{"formula": "alpha-quartz GeO2", "sg": "P3121", "case": "interstitial C, with the pure elements as reservoirs", "xc": "rev-vdW-DF2 with HSE06 band edges", "remark": "a lower state may be missing; not checked against measurements", "formation energy with Fermi level in mid gap [eV]": 2.63, "most stable charge with Fermi level in mid gap [e]": 2}
{"formula": "zinc-blende CdTe", "case": "Sn-for-Te substitution (Sn_Te), Δμi = 0 for all elements, relative to the elemental phases", "xc": "r2SCAN+rVV10 with HSE06 band edges", "remark": "not checked against measurements", "formation energy with Fermi level in mid gap [eV]": 3.00, "most stable charge with Fermi level in mid gap [e]": 0.00}
{"formula": "diamond (C)", "case": "substitutional Ga impurity (Ga_C), Δμi = 0 for all elements, relative to the elemental phases", "xc": "r2SCAN with HSE06 band edges", "remark": "not converged with the cell's size; not checked against measurements", "formation energy with Fermi level in mid gap [eV]": 7.29, "most stable charge with Fermi level in mid gap [e]": -1}
{"formula": "diamond cubic Si", "sg": "Fd-3m", "case": "W on Si's site, with the pure elements as reservoirs", "xc": "r2SCAN with HSE06 band edges", "remark": "not checked against measurements", "formation energy with Fermi level in mid gap [eV]": 3.60, "most stable charge with Fermi level in mid gap [e]": 0.00}
{"formula": "YAl3N4", "sg": "Cm", "case": "interstitial B, an ordered alloy, with the pure elements as reservoirs", "xc": "rev-vdW-DF2 with HSE06 band edges", "remark": "a lower state may be missing; the guest may have taken a host atom's site; an unsure finite-size correction; not checked against measurements", "formation energy with Fermi level in mid gap [eV]": 0.44, "most stable charge with Fermi level in mid gap [e]": 3}
{"formula": "ferroelectric NbLiO3", "case": "Al-for-Nb substitution (Al_Nb), Δμi = 0 for all elements, relative to the elemental phases", "xc": "r2SCAN with HSE06 band edges", "remark": "not checked against measurements", "formation energy with Fermi level in mid gap [eV]": 2.71, "most stable charge with Fermi level in mid gap [e]": -2}
{"formula": "2H-WSe2", "case": "Hf-for-W substitution (Hf_W), Δμi = 0 for all elements, relative to the elemental phases", "xc": "DFT-HSE06", "remark": "a hybrid suits this metal reservoir poorly; not checked against measurements", "formation energy with Fermi level in mid gap [eV]": -1.43, "most stable charge with Fermi level in mid gap [e]": -1, "formation energy with Fermi level at valence band top (charge -1) [eV]": -0.68, "formation energy with Fermi level at valence band top (charge -2) [eV]": 0.09}
{"formula": "zinc-blende AlAs", "case": "Sn-for-As substitution (Sn_As), Δμi = 0 for all elements, relative to the elemental phases", "xc": "r2SCAN with HSE06 band edges", "remark": "not checked against measurements", "formation energy with Fermi level in mid gap [eV]": 2.75, "most stable charge with Fermi level in mid gap [e]": -1}
{"formula": "α-Ge", "case": "substitutional Hf impurity (Hf_Ge), Δμi = 0 for all elements, relative to the elemental phases", "xc": "r2SCAN with HSE06 band edges", "remark": "an unsure finite-size correction; not checked against measurements", "formation energy with Fermi level in mid gap [eV]": 2.01, "most stable charge with Fermi level in mid gap [e]": 0.00}
{"formula": "YAG (Al5Y3O12)", "sg": "#230", "case": "Na-for-Al substitution (Na_Al), Wyckoff 16a site with 6 O neighbours, mean distance 1.92 Å, chemical potentials set to the elemental phases", "xc": "r2SCAN with HSE06 band edges", "remark": "a lower state may be missing; not checked against measurements", "formation energy with Fermi level in mid gap [eV]": 6.00, "most stable charge with Fermi level in mid gap [e]": -2}
{"formula": "4H-SiC", "sg": "P63mc", "case": "Sb on C's site, on the 2b site with 4 Si neighbours at a mean 1.88 Å, with the pure elements as reservoirs", "xc": "r2SCAN with HSE06 band edges", "remark": "not converged with the cell's size; not checked against measurements", "formation energy with Fermi level in mid gap [eV]": 7.05, "most stable charge with Fermi level in mid gap [e]": 1}
{"formula": "zinc-blende InAs", "case": "Ba-for-In substitution (Ba_In), Δμi = 0 for all elements, relative to the elemental phases", "xc": "DFT-HSE06", "remark": "not converged with the cell's size; not checked against measurements", "formation energy with Fermi level in mid gap [eV]": 0.82, "most stable charge with Fermi level in mid gap [e]": 1, "formation energy with Fermi level at valence band top (charge +1) [eV]": 0.60}
{"formula": "β-Ga2O3", "sg": "#12", "case": "interstitial Li atom (Li_i), Δμi = 0 for all elements, relative to the elemental phases", "xc": "r2SCAN with HSE06 band edges", "remark": "a lower state may be missing; not checked against measurements", "formation energy with Fermi level in mid gap [eV]": -1.78, "most stable charge with Fermi level in mid gap [e]": 1}
{"formula": "normal spinel Al2MgO4", "case": "interstitial Cr atom (Cr_i), Δμi = 0 for all elements, relative to the elemental phases", "xc": "r2SCAN with HSE06 band edges", "remark": "a lower state may be missing; an unsure finite-size correction; not checked against measurements", "formation energy with Fermi level in mid gap [eV]": 3.82, "most stable charge with Fermi level in mid gap [e]": 3}
{"formula": "cassiterite (SnO2)", "case": "Sr-for-Sn substitution (Sr_Sn), Δμi = 0 for all elements, relative to the elemental phases", "xc": "DFT-HSE06", "remark": "not checked against measurements", "formation energy with Fermi level in mid gap [eV]": 3.08, "most stable charge with Fermi level in mid gap [e]": -2, "formation energy with Fermi level at valence band top (charge +2) [eV]": 2.71, "formation energy with Fermi level at valence band top (charge +1) [eV]": 3.28, "formation energy with Fermi level at valence band top (charge -1) [eV]": 4.81, "formation energy with Fermi level at valence band top (charge -2) [eV]": 5.94}
{"formula": "BN", "sg": "F-43m", "case": "As on B's site, with the pure elements as reservoirs", "xc": "DFT-HSE06", "remark": "not checked against measurements", "formation energy with Fermi level in mid gap [eV]": 9.84, "most stable charge with Fermi level in mid gap [e]": 2, "formation energy with Fermi level at valence band top (charge +2) [eV]": 4.05, "formation energy with Fermi level at valence band top (charge +1) [eV]": 8.01, "formation energy with Fermi level at valence band top (charge 0) [eV]": 12.32}
{"formula": "rhombohedral MoS2", "case": "Co-for-Mo substitution (Co_Mo), Δμi = 0 for all elements, relative to the elemental phases", "xc": "DFT-HSE06", "remark": "a hybrid suits this metal reservoir poorly; not checked against measurements", "formation energy with Fermi level in mid gap [eV]": 3.99, "most stable charge with Fermi level in mid gap [e]": -1, "formation energy with Fermi level at valence band top (charge 0) [eV]": 4.28, "formation energy with Fermi level at valence band top (charge -1) [eV]": 4.66, "formation energy with Fermi level at valence band top (charge -2) [eV]": 5.50}
{"formula": "Al7GaN8", "sg": "#8", "case": "Ni-for-Al substitution (Ni_Al), ordered alloy, Wyckoff position 2a, coordinated by 4 N at an average distance of 1.90 Å, chemical potentials referenced to the elemental phases", "xc": "rev-vdW-DF2 with HSE06 band edges", "remark": "not checked against measurements", "formation energy with Fermi level in mid gap [eV]": 5.28, "most stable charge with Fermi level in mid gap [e]": 0.00}
{"formula": "wurtzite CdS", "sg": "#186", "case": "Si-for-S substitution (Si_S), Δμi = 0 for all elements, relative to the elemental phases", "xc": "DFT-HSE06", "remark": "not checked against measurements", "formation energy with Fermi level in mid gap [eV]": 4.47, "most stable charge with Fermi level in mid gap [e]": 2, "formation energy with Fermi level at valence band top (charge +4) [eV]": 0.80, "formation energy with Fermi level at valence band top (charge +2) [eV]": 2.25, "formation energy with Fermi level at valence band top (charge 0) [eV]": 4.65, "formation energy with Fermi level at valence band top (charge -1) [eV]": 6.24}
{"formula": "alpha-TeO2", "sg": "P41212", "case": "Mo on Te's site, with the pure elements as reservoirs", "xc": "r2SCAN with HSE06 band edges", "remark": "not checked against measurements", "formation energy with Fermi level in mid gap [eV]": -1.80, "most stable charge with Fermi level in mid gap [e]": 2}
{"formula": "cubic Y2O3", "sg": "Ia-3", "case": "interstitial P, with the pure elements as reservoirs", "xc": "r2SCAN with HSE06 band edges", "remark": "a lower state may be missing; an unsure finite-size correction; not checked against measurements", "formation energy with Fermi level in mid gap [eV]": 2.61, "most stable charge with Fermi level in mid gap [e]": 3}
{"formula": "α-SnO", "sg": "#129", "case": "In-for-Sn substitution (In_Sn), Δμi = 0 for all elements, relative to the elemental phases", "xc": "rev-vdW-DF2 with HSE06 band edges", "remark": "an unsure finite-size correction; not checked against measurements", "formation energy with Fermi level in mid gap [eV]": 0.29, "most stable charge with Fermi level in mid gap [e]": -1}
{"formula": "Si2ON2", "sg": "#36", "case": "interstitial Cl atom (Cl_i), Δμi = 0 for all elements, relative to the elemental phases", "xc": "DFT-HSE06", "remark": "a lower state may be missing; not checked against measurements", "formation energy with Fermi level in mid gap [eV]": 1.57, "most stable charge with Fermi level in mid gap [e]": -1, "formation energy with Fermi level at valence band top (charge +1) [eV]": 1.51, "formation energy with Fermi level at valence band top (charge 0) [eV]": 3.05, "formation energy with Fermi level at valence band top (charge -1) [eV]": 4.87}
{"formula": "zinc-blende GeSi", "sg": "#216", "case": "interstitial Zn atom (Zn_i), Δμi = 0 for all elements, relative to the elemental phases", "xc": "DFT-HSE06", "remark": "a lower state may be missing; not checked against measurements", "formation energy with Fermi level in mid gap [eV]": 2.65, "most stable charge with Fermi level in mid gap [e]": 0.00, "formation energy with Fermi level at valence band top (charge +2) [eV]": 1.93, "formation energy with Fermi level at valence band top (charge +1) [eV]": 2.10, "formation energy with Fermi level at valence band top (charge 0) [eV]": 2.65}